Simulation summary

* cubic ZrC [Fm-3m, cubic], Bi diffusion by exchange with a vacancy, on Zr's site, paired with a vacancy of Zr: PBEsol on r2SCAN geometries (remark: the same calculation in r2SCAN missed its lab check; an upper bound; a lower path may be missing) activation energy of diffusion at a fixed vacancy concentration 2.46 eV
* Rh_i in amorphous Al2SiO5, charge 0, mean over cells' lowest sites: PBEsol on r2SCAN geometries (remark: not checked against measurements; a learned potential made the glass) solution energy referenced to bulk Rh 3.39 eV, solution energy relative to a free rhodium atom -3.28 eV
* a single Ni adatom on Ir(110): DFT-PBEsol d(ad–Ir), shortest, most stable site 2.39 angstrom, height above the topmost atom of the clean surface at the most stable adsorption site 1.13 angstrom, Bader charge in the ground-state adsorption site 0.19 e, adatom local spin magnetic moment, magnitude, by Hirshfeld analysis at the energetically most favourable site 0.00 μ_B
* alpha-Al2O3, point defect Cr_Al, charge +1, spin 1, about C1 symmetry, nucleus: Al with 6 O at 1.85 to 1.96 Å, 3.27 Å from the atom with the most spin: DD-PBE0 on HSE06 geometries (remark: the isotropic part lacks core polarization) isotropic component of the aluminum-27 hyperfine interaction 4.32 MHz, ²⁷Al dipolar hyperfine coupling b (A∥ = a_iso + 2b) 0.83 MHz
* hexagonal Ti [P63/mmc, hexagonal], free-standing [0001] NW (diameter 0.58 nm), 7 atoms per repeat: DFT (r2SCAN) (remark: partly reconstructed from the ideal cut; a lower magnetic state may have been missed; magnetic here, unlike the bulk, perhaps spuriously) smeared DOS at EF (Fermi level inside the gap) 0.110 states/(eV atom)
* monoclinic Ga2O3 [C2/m, monoclinic], β-gallia-type structure, axes b < c < a, β = 104°, in compression along [001], other stresses relaxed: RPBE (remark: not checked against measurements; in r2SCAN an instability sets in before the peak; the crystal gives way abruptly) ideal compressive strength (first maximum of the true stress) 74.2 GPa, compressive ε_eng at σ_peak 24 %
* the reaction Cu(hfac)(vtms)* + H* → Cu(vtms)* + Hhfac* on Al/Cu-terminated θ-CuAl2(101), Hhfac: hexafluoroacetylacetone (enol), hfac: hexafluoroacetylacetonate, vtms: vinyltrimethylsilane, SiC5H12: r2SCAN+rVV10//rev-vdW-DF2 (remark: the same calculation in rev-vdW-DF2 missed its lab check; only an estimate, as no saddle converged) E_act vs. separately adsorbed reactants 1.20 eV
* amorphous 2:2:1 indium-gallium-zinc oxide, O atom (neighbours Ga at 1.80 Å (which has 4 O), Ga at 1.88 Å (4 O), In at 2.14 Å (5 O)), defect-free, quenched sample 6, 1 eV broadening, energy scale calibrated to ZnO's measured peak: LAK with a full core hole on r2SCAN geometries (remark: such values missed their lab check; a learned potential made the glass) oxygen K-edge photoabsorption onset (defined by σ reaching 0.25 Mb) 532.41 eV, O K-edge XAS intensity-weighted average energy (IWAE, 528–548 eV) 538.75 eV, O K-edge NEXAFS peak position (1st of 3) 535.9 eV, O K-edge NEXAFS peak energy (2nd peak out of 3) 538.1 eV, O K-edge XAS peak energy E_peak (3rd of 3) 543.2 eV
* AlH(CH3)2(a) → AlH(CH3)(a) + CH3(a) at the Al-terminated Ni2Al3(10-11) surface: r2SCAN+rVV10//rev-vdW-DF2 (remark: this method puts whole depositions too far uphill) reaction energy relative to isolated adsorbed species, without coadsorbate interactions -0.53 eV
* HCOOH(ads) → COOH(ads) + H(ads) on acetylacetonate-covered Mo(321) (1.8 ligands/nm²), 1.67 nm² cell, acac: acetylacetonate: RPBE//rev-vdW-DF2 (remark: the layer has a lower arrangement that the search missed) intrinsic activation energy of the surface step, from the adsorbed reactant 0.41 eV, activation energy of the reverse reaction from the separately adsorbed products 0.64 eV
* Ge-doped cubic BN (F-43m) with 1.56% of the N sites substituted (1.3×10²¹ cm⁻³), periodic array of neutral dopants, at the undoped r2SCAN lattice, site symmetry 3m, no spin-orbit coupling: LAK on r2SCAN geometries (remark: not checked against measurements; another form is close in energy, and other methods may prefer it) dopant-induced VB edge shift (host-core reference) -0.175 eV, VBM spectral weight 84 %, fraction of the valence band edge state on germanium 1.4 %, valence band edge spin splitting (minority minus majority) 0.026 eV, conduction-band shift ΔEc relative to the undoped crystal, aligned at the host cores 0.000 eV, band-unfolding weight of the CBM state 98 %
* orthorhombic Si2CN4 [Aea2, orthorhombic], point defect Al_C: hybrid DFT (HSE06) dNN(Al–N) at q = -3 1.72 angstrom, Δr(Al) from the lattice site, q = -3 1.05 angstrom
* stibnite Sb2S3, point defect Al_i: r2SCAN+rVV10 with HSE06 band edges (remark: a lower state may be missing; a further charge may be stable) maximum stable charge state, q_max 3 e, lowest stable charge state 1 e
* bare hexagonal La2O3(0001), ordered monolayer of the thiol C10H5F17S (R-SH → RS* + H*, R = 1H,1H,2H,2H-perfluorodecyl, H* on a surface anion), 2.99 molecules per nm², 2 per cell: optB88-vdW on rev-vdW-DF2 geometries (remark: not checked against measurements; includes a rearrangement of the surface) monolayer formation energy per molecule from the uncoated substrate and the vapor (negative values favorable) -2.16 eV
* β-SiC, point defect Mo_Si, net spin 0 μB at charge +2 and 1 μB at charge +1: DFT (r2SCAN) (remark: such energies were too low in their lab check) vertical PL energy, conduction band electron captured by the defect at q = +2 1.03 eV, E_opt (vertical), electron photoionization to the conduction band from charge +1 1.63 eV, photon energy of vertical emission on hole capture at charge +1, if radiative 0.10 eV, vertical photoionization energy for hole emission from charge state +2 0.69 eV
* a-InGaZnO4 with OH coverage of 6.9 nm⁻², surface O atom (bonded to Ga, and to W of the adsorbate; 0.6 Å below the adsorbate-free surface's top heavy atom) beside the adsorbed product of the step O-W(NtBu)2(NMe2)* + H2O → O-W(NtBu)2(OH)* + HNMe2 (earlier: W(NtBu)2(NMe2)2 binds at O-H and loses NMe2 as HNMe2), coverage 0.86 per nm²: HSE06 ΔSCF on r2SCAN+rVV10 geometries (remark: its lab check passed, but had no case like this; one small patch, and a learned potential made the glass; the surface is metastable, as it has a lower form; the product may have lower forms) EB(O 1s) (adsorbate-free surface E_vac = 0, calibrated to one experimental line) 535.48 eV, O 1s chemical shift referenced to the substrate's own O 1s line 0.95 eV